EuGe2-type BaSi2, +0.75% (0001) biaxial strain by r2SCAN meta-GGA => product of resistivity and electron mean free path in the ab plane 25.69 10⁻¹⁶ Ω m², ρ × λ parallel to the c axis 34.22 10⁻¹⁶ Ω m², E(ε) − E(0) 1.160 meV/atom, average of the two in-plane principal stresses (tension taken as positive) 0.975 GPa